First-principles data

We ran PET-OMAD-S (machine-learned potential) on Cu2CdSiS4 (space group I-42m) and found that its bulk modulus K is 82 GPa. We ran DFT (PBEsol) on rhombohedral TiBaO3 (space group R3m) (-0.8% biaxial strain parallel to (11-20)) and found that its static k value is 76.2. Experimentally, unstrained TiBaO3 (trigonal, R3m) has a static permittivity of 500 (173 to 203 K, approximate, below 1e8 Hz).